Computed values

harmonic transition-state theory on optB88-vdW//rev-vdW-DF2 run on AlHF2(a) → AlHF(a) + F(a) on the Al-terminated (110) face of Al3Ti (remark: the same calculation in rev-vdW-DF2 missed its lab check on barriers) finished: lg(k_fwd/s⁻¹) at 200 °C = 6.6, lg(k_fwd/s⁻¹) at 300 °C = 7.7, lg(k_fwd/s⁻¹) at 400 °C = 8.5, log10 kb (s⁻¹ per site, unit coverages) at 300 °C = 11.5, log10 of the reactive sticking coefficient at 300 °C = 0.0
DFT (r2SCAN) run on single O atom inserted into amorphous Ta50Si20N30, in one cell, at the highest saddle of the easiest endless path, with nearby atoms Si 1.75, Ta 2.05, Ta 2.19, Ta 2.21 Å away, without zero-point energy (remark: not checked against measurements; for H in metallic glasses such barriers are mostly above the measured ones; a learned potential made the glass) finished: per-atom activation energy of the permeation coefficient with spin-triplet O2 gas as the reference = -1.13 eV, activation barrier for diffusion = 2.51 eV
rev-vdW-DF2 run on *CH3CH(CH3)CH2CH(CH3)CH3 → *CH3CH(CH3)CH2C(CH3)CH3 + *H over Ru(10-11) (remark: not checked against measurements) finished: reaction energy at infinite separation of the adsorbed species = -0.07 eV
DFT (r2SCAN) run on α-Al2O3, Br-on-O substitution, total magnetization (μB): 1 for q = +4, 2 for q = +3, metastable minimum for q = +3 (remark: it has rearranged away from the named sites; one charge is never the lowest (negative U); the spin is unsure; a lower electronic state was found; an unsure charge correction; such values missed their lab check) finished: energy released on relaxing charge state +4 from the equilibrium geometry of charge state +3 to its own = 1.62 eV, electron–phonon coupling strength (Huang–Rhys factor) in charge state +4, from the geometry of charge state +3 = 32, ħω_eff, charge state q = +4, along the +4/+3 configuration coordinate = 43 meV, energy released on relaxing charge state +3 from the equilibrium geometry of charge state +4 to its own = 2.17 eV, electron–phonon coupling strength (Huang–Rhys factor) in charge state +3, from the geometry of charge state +4 = 62, ħω_eff, charge state q = +3, along the +4/+3 configuration coordinate = 31 meV